DFT results

1. chromium sulfur bromide (Pmmn, #59), freestanding sheet, 1 monolayer: HSE03 maximum local spin moment 3.038 Bohr magnetons
2. fcc ruthenium metal(111), 19.6 Å thick film: EAM (force field) surface energy γ 2.67 J m-2
3. O4 Ru1 Ti1(100) (Cmmm, #65), 6.5 Å thick film: DFT (PBEsol) net magnetic moment μ 0.04 μB per atom
4. Ge1 N4 Si2 (Cc, #9), neutral point defect Cu_i, 28-atom supercell, elemental reference states: PET-OMat-S (machine-learned potential) formation enthalpy 5.78 eV